First-principles data

At the r²SCAN level, Pt replacing Ag (Pt_Ag) (11-fold site) in Ag7Au2 [P-62m] (on 1 of 21 sublattice sites) shows a lattice constant a of 8.024 Å, a lattice constant c of 2.813 Å, a mean distance from the doped site to its 11 nearest neighbours of 2.823 Å and a change in volume per atom of -0.454 %.

At the r²SCAN level, Cd3SSeTe [Cc] shows a formation energy of -0.70 eV per atom.

According to GGA-PBEsol, the BiK3O4(100) surface [P-1] (12.1 Å thick film) has a surface energy of 0.39 J/m².

At the GGA-PBEsol level, TiIrPdCu [F-43m] shows a density of states within about 0.4 eV of the Fermi level of 0.389 states/eV per atom.

According to GGA-PBEsol, the Ir2Mo(001) surface [I41/amd] (17.3 Å thick film) has a work function of 5.09 eV.

At the r²SCAN level, a neutral native La interstitial (La_i) in La2PoH4 [R-3m] (49 atoms/cell) shows a net spin moment of the cell of 1 μB and a largest spin moment on one atom of 0.135 μB.

At the HSE level, delafossite CuLaO2 shows a theoretical widest gap near the Fermi level of 3.935 eV and a theoretical gap between filled and empty levels of 3.935 eV.

According to optB86b-vdW, La2InGe2 [P4/mbm] has a density of states within about 0.4 eV of the Fermi level of 0.479 states/eV per atom.

At the HSE level, AgZn8Se9 [R3m] (dopants far apart) (remark: doubtful: it includes the strain energy of another functional's geometry) shows an interaction energy of the pair (negative for attraction) of -0.144 eV.

According to PBEsol+D3, neutral Mg on the Cu site (Mg_Cu) in CuMg2Ca2P3 [P63/mmc] (48-atom simulation cell, with respect to the elemental phases) (remark: doubtful: it includes the strain energy of another functional's geometry) has a formation energy of 0.50 eV.

At the MS-PBEl level, Cu replacing Co (Cu_Co) in NiCo2Ti2Si4 [P-3m1] (25% Cu doping) (remark: doubtful: the average over energy may be far from the value at the Fermi level itself, and can even change the other way) shows a density of states within about 0.4 eV of the Fermi level of 0.404 states/eV per atom.

At the r2SCAN+D3(BJ) level, Y replacing Hf (Y_Hf) (next to 2 S, 2 Se and 2 Te) in ordered HfSSe0.5Te0.5 [Pm] (on 1 of 8 sublattice sites) shows a theoretical gap between filled and empty levels of 0.000 eV.